Computed values

V_O + 2 H near the a-Al2O3/a-InGaZn4O7 interface, d_int = 5.2 Å (in a-Al2O3, from interface #1) by r2SCAN meta-GGA (remark: one site in one model; a nearby site is lower; a lower state of another sort isn't counted; includes a wider rearrangement of the stack; a lower structure may be missing; the passivant doesn't stay bonded at the defect; an unsure charge correction; not checked against measurements) → E_bind (>0 if bound) with respect to 2 separate H_i at 4.5 Å inside a-Al2O3, EF at the a-InGaZn4O7 valence-band maximum -1.39 eV, binding energy relative to 2 separated H interstitials 4.5 Å deep in amorphous Al2O3 (positive for binding), with the Fermi level at the a-InGaZn4O7 midgap -1.39 eV, dissociation energy into 2 separate interstitial H atoms 4.5 Å into amorphous Al2O3 (positive if bound), Fermi level at the conduction band minimum of amorphous InGaZn4O7 -1.39 eV